DFT results

We ran r2SCAN with spin–orbit coupling on electrons in Mg2ZnSeS2 in Cmc21 and found that its Seebeck coefficient at 300 K and a carrier concentration of 1e+18 cm⁻³ is -309 uV/K, its Seebeck coefficient at 300 K and a carrier concentration of 1e+19 cm⁻³ is -132 uV/K and its Seebeck coefficient at 300 K and a carrier concentration of 1e+20 cm⁻³ is -35 uV/K.

When orthorhombic Cs1 S4 Si1 Tm1 in P2₁2₁2₁ is calculated with r2SCAN+rVV10 and r2SCAN (remark: signs depend on the cell's orientation), the piezoelectric constant e14 is 0.01 C/m², the piezoelectric constant e25 is 0.02 C/m² and the piezoelectric constant e36 is -0.04 C/m².

We ran r2SCAN and r2SCAN+rVV10 on chalcopyrite MgGeSb₂ (remark: signs depend on the cell's orientation) and found that its r63^ion is 0.95 pm/V and its r41^ion is 0.78 pm/V.

When monoclinic Ag1 Au1 P3 in C2/m is calculated with r²SCAN, the distance to the convex hull is 7 meV/atom, the E_coh per atom is 3.40 eV atom⁻¹, the density is 6.76 g cm⁻³ and the energy of formation including the spin-orbit interaction is -0.103 eV atom⁻¹.

We ran r²SCAN on rhombohedral Al1 Lu3 O6 in R-3 (at 600 K) and found that its a-axis lattice thermal conductivity is 5.5 W/(m K), its b-direction phonon thermal conductivity kph is 5.5 W/(m K) and its κL,c is 4.8 W/(m K).

We ran r²SCAN on monoclinic Cd2 Cl1 P3 in C2/c (at 300 K) and found that its third-order anharmonic force in classically sampled thermal configurations as a percent of the harmonic force is 17, its four-phonon percentage of the total scattering rate of heat-carrying phonons is 22 and its 100 × κC/(κP + κC) is 6.

We ran r2SCAN with spin–orbit coupling on electrons in BaMgO2 in P4/nmm and found that its maximum power factor divided by relaxation time at 300 K is 3.4 ×10¹⁰ W/(m K² s), its maximum power factor divided by relaxation time at 600 K is 9.5 ×10¹⁰ W/(m K² s) and its maximum power factor divided by relaxation time at 900 K is 17 ×10¹⁰ W/(m K² s).

When holes in monoclinic Mg1 Te4 Y2 in C2/m is calculated with HSE06 with spin–orbit coupling, the Seebeck coefficient at 600 K and a carrier concentration of 1e+18 cm⁻³ is 541 uV/K, the Seebeck coefficient at 600 K and a carrier concentration of 1e+19 cm⁻³ is 348 uV/K, the Seebeck coefficient at 600 K and a carrier concentration of 1e+20 cm⁻³ is 180 uV/K and the Seebeck coefficient at 600 K and a carrier concentration of 1e+21 cm⁻³ is 57 uV/K.

When holes in monoclinic La₂SiO₅ (lanthanum monosilicate) in C2/c is calculated with HSE06 with spin–orbit coupling, the Seebeck coefficient at 900 K and a carrier concentration of 1e+18 cm⁻³ is 743 uV/K, the Seebeck coefficient at 900 K and a carrier concentration of 1e+19 cm⁻³ is 545 uV/K, the Seebeck coefficient at 900 K and a carrier concentration of 1e+20 cm⁻³ is 346 uV/K and the Seebeck coefficient at 900 K and a carrier concentration of 1e+21 cm⁻³ is 148 uV/K.

We ran r2SCAN+U on monoclinic Ba1 O6 W2 in C2/m and found that its single-axis rms displacement u_rms (Ba, 0 K) is 0.041 Å, its single-axis rms displacement u_rms (W, 0 K) is 0.031 Å and its single-axis rms displacement u_rms (O, 0 K) is 0.059 Å.

We ran r2SCAN+rVV10 on orthorhombic ordered CaSe₀.₈S₀.₂ in Immm and found that its NN Ca–S separation is 2.87 Å and its NN Ca–Se separation is 2.92 Å.

We ran r2SCAN with spin–orbit coupling on electron transport in tetragonal F7 K3 Si1 in P4/mbm and found that its Seebeck coefficient at 900 K and a carrier concentration of 1e+18 cm⁻³ is -559 uV/K, its Seebeck coefficient at 900 K and a carrier concentration of 1e+19 cm⁻³ is -362 uV/K and its Seebeck coefficient at 900 K and a carrier concentration of 1e+20 cm⁻³ is -177 uV/K.

When antifluorite dicalcium silicide is calculated with r²SCAN, the isochoric specific heat capacity (298 K) is 0.648 J/g·K.

We ran r2SCAN+rVV10 on tetragonal WOBr₄ (tungsten tetrabromide oxide) in I4 and found that its lattice vibrational free energy at 50 K is 34 meV/atom, its lattice vibrational free energy at 100 K is 28 meV/atom, its lattice vibrational free energy at 200 K is 4 meV/atom, its lattice vibrational free energy at 298 K is -30 meV/atom, its lattice vibrational free energy at 600 K is -177 meV/atom and its lattice vibrational free energy at 1000 K is -429 meV/atom.

We ran r²SCAN on orthorhombic Cu3 S2 Te2 V1 in Cmm2 and found that its average LO phonon energy is 26 meV.

When monoclinic Ca2 Mo1 O5 in C2 is calculated with r²SCAN, the frequency-pressure slope of the highest phonon mode is 0.8 cm-1/GPa, the Grüneisen constant of the highest-frequency vibration is 0.08, the lowest mode gamma of vibrations at 50 cm-1 or higher is -0.3 and the B is 78 GPa.

When tetragonal Bi1 Ga1 Hf2 Ni2 in I-42d is calculated with r2SCAN with spin–orbit coupling (remark: The undoped crystal's own electrons and holes change the coefficient by 10 μV/K or more up to 10¹⁹ per cm³ at 600 K and up to 10²⁰ at 900 K, and the second set's often at heavier doping and lower temperature too. Those values, of which some even have their sign reversed, hang on the gap, and on giving electrons and holes the same relaxation time. HSE06 gives these bands a gap of 0.42 eV), the intrinsic thermopower at 300 K is -214 uV/K, the intrinsic thermopower at 600 K is -111 uV/K and the intrinsic thermopower at 900 K is -97 uV/K.

When AgZrVO5 in C2/c is calculated with r²SCAN (remark: has imaginary modes; without LO-TO splitting), the top zone-centre optical mode is 915 cm-1.

When monoclinic Ag1 Er1 O8 W2 in C2/m is calculated with r²SCAN, the lattice vibrational free energy at 50 K is 67 meV/atom, the lattice vibrational free energy at 100 K is 64 meV/atom, the lattice vibrational free energy at 200 K is 52 meV/atom, the lattice vibrational free energy at 298 K is 32 meV/atom, the lattice vibrational free energy at 600 K is -63 meV/atom and the lattice vibrational free energy at 1000 K is -245 meV/atom.

When trigonal Cr1 Gd1 O6 Te1 in P-31c (at 600 K) is calculated with r2SCAN+U, the a-axis lattice thermal conductivity is 5.4 W/(m K), the b-direction phonon thermal conductivity kph is 5.4 W/(m K) and the κL,c is 4.3 W/(m K).

When cubic ordered Mg₀.₇₅Zn₀.₂₅O in P-43m (at 600 K) is calculated with r²SCAN, the lattice thermal conductivity is 19 W/(m K), the isotope-pure lattice thermal conductivity (LTC) is 20 W/(m K), the lattice thermal conductivity κL for 100 nm grains is 13 W/(m K), the lattice heat diffusivity is 5.8 mm²/s, the isochoric heat capacity per unit volume is 3.23 MJ/(m³ K) and the Cv-weighted anharmonic phonon linewidth as % of frequency is 1.5.

When orthorhombic Cr1 O4 Sc1 in Fddd is calculated with r2SCAN+U, the mean Sc on-site force constant is 161 N/m, the mean Cr on-site force constant is 717 N/m and the mean O on-site force constant is 229 N/m.

When triclinic In1 Mg2 O6 W1 in P1 is calculated with r2SCAN+U and HSE06, the highest polar LO phonon frequency is 809 cm-1.

We ran r2SCAN+rVV10 on monoclinic Mg1 Se3 Zr1 in P2₁/m (remark: without LO-TO splitting) and found that its top zone-centre optical mode is 300 cm-1.

When AgCu2TaS4 in P-42m (at 600 K) is calculated with r²SCAN, the a-axis lattice thermal conductivity is 1.6 W/(m K), the b-direction phonon thermal conductivity kph is 1.6 W/(m K) and the κL,c is 1.2 W/(m K).

When delta-germanium disulphide is calculated with r2SCAN and r2SCAN+rVV10, the static k value is 6.5.

When tetragonal Ag1 As2 La2 Mn1 O2 in P-4m2 is calculated with r²SCAN (remark: without LO-TO splitting), the top zone-centre optical mode is 410 cm-1.

When Sc4Co7Ge6 in Im-3m is calculated with r²SCAN, the NN Co–Ge separation is 2.43 Å and the NN Sc–Co separation is 2.76 Å.

We ran r²SCAN on orthorhombic Ca(HF₂)₂ (calcium hydrogen difluoride) in Fddd and found that its rms vibrational amplitude of Ca in the a direction at 298 K is 0.092 Å, its root-mean-square displacement of calcium atoms along b at 298 K is 0.093 Å, its rms thermal displacement of Ca atoms parallel to c at 298 K is 0.108 Å, its rms vibrational amplitude of H in the a direction at 298 K is 0.142 Å, its root-mean-square displacement of hydrogen atoms along b at 298 K is 0.157 Å and its rms thermal displacement of H atoms parallel to c at 298 K is 0.163 Å.

When rhombohedral Co5 O8 Rh1 in R-3m (at 600 K) is calculated with r2SCAN+U, the median mean free path of heat-carrying phonons is 77 nm, the v_median of heat-carrying phonons is 3.8 km s⁻¹ and the thermal-conductivity-weighted median phonon lifetime is 17 ps.

When orthorhombic O4 V1 Zn2 in Imma is calculated with r2SCAN+U, the single-axis rms displacement u_rms (Zn, 0 K) is 0.042 Å, the single-axis rms displacement u_rms (V, 0 K) is 0.039 Å and the single-axis rms displacement u_rms (O, 0 K) is 0.053 Å.

When BaBeF4 in Pnma is calculated with r²SCAN, the mean vibrational wavenumber of the Ba sublattice is 98 cm-1, the mean vibrational wavenumber of the Be sublattice is 731 cm-1 and the mean vibrational wavenumber of the F sublattice is 286 cm-1.